DFT results

HSE gives Ta_i diffusion in 4H-carborundum (path: the lowest for long-range travel within one plane, charge 0) (remark: a rival form or path lies close; the supercell may bias an open shell's anisotropy; not checked against measurements) a slope of the migration barrier with tensile biaxial strain in the (001) plane of -111 meV/%, a slope of the migration barrier with tensile strain under uniaxial stress along [100] (minimum over orientations) of -81 meV/% and a slope of the migration barrier with tensile strain under uniaxial stress along [100] (maximum over orientations) of -18 meV/%.
r²SCAN gives Cu_i diffusion in rutile stannic oxide (space group P4_2/mnm) (path: the lowest for long-range travel along one line, charge +2) (remark: the supercell may bias an open shell's anisotropy; not checked against measurements) a slope of the migration barrier with tensile biaxial strain in the (001) plane of -20 meV/% and a slope of the migration barrier with tensile strain under uniaxial stress along [100] of -4 meV/%.
GGA-PBEsol predicts that Hf_i diffusion in β-trisilicon tetranitride (space group P6_3/m) (path: the lowest for long-range travel along one line, charge +2) (remark: the supercell may bias an open shell's anisotropy; not checked against measurements) has a slope of the migration barrier with tensile biaxial strain in the (001) plane of -54 meV/%, a slope of the migration barrier with tensile strain under uniaxial stress along [100] (minimum over orientations) of -77 meV/% and a slope of the migration barrier with tensile strain under uniaxial stress along [100] (maximum over orientations) of 35 meV/%.
r²SCAN predicts that Cr_i diffusion in orthorhombic hafnium dioxide (space group Pca2_1) (path: the lowest for long-range travel along one line, charge +3) (remark: the supercell may bias an open shell's anisotropy; not checked against measurements) has a slope of the migration barrier with tensile biaxial strain in the (001) plane of 104 meV/% and a slope of the migration barrier with tensile strain under uniaxial stress along [100] of 81 meV/%.